Task: estimate the r2SCAN+rVV10 result for AuCN (space group P6mm).
Answer: mean Bader basin volume (Au) 22.6 Å³, mean Bader basin volume (C) 9.7 Å³ and mean Bader basin volume (N) 16.3 Å³

Task: estimate the r2SCAN+rVV10 result for C14H8Cl4N2OS (space group No. 2).
Answer: mean Bader basin volume (C) 9.1 Å³, mean Bader basin volume (H) 6.5 Å³, mean Bader basin volume (O) 14.0 Å³, mean Bader basin volume (N) 15.3 Å³, mean Bader basin volume (S) 17.9 Å³ and mean Bader basin volume (Cl) 30.0 Å³

Task: estimate the r2SCAN+rVV10 result for Au2InSnBi (space group C2/m).
Answer: mean Bader basin volume (Au) 25.1 Å³, mean Bader basin volume (In) 20.9 Å³, mean Bader basin volume (Sn) 23.7 Å³ and mean Bader basin volume (Bi) 29.2 Å³

Q: What does DFT (r2SCAN) give for MgSc8S4 (space group I4/m)?
A: The mean Bader basin volume (Mg) is 35.0 Å³, the mean Bader basin volume (Sc) is 17.0 Å³ and the mean Bader basin volume (S) is 25.6 Å³.